Calculated properties

Task: estimate the DFT (LDA) result for a TiWO5(100) slab (Pmn21, no. 31) (7.6 Å thick layer) (remark: doubtful: it includes the strain energy of another functional's geometry).
Answer: surface energy 0.75 J/m²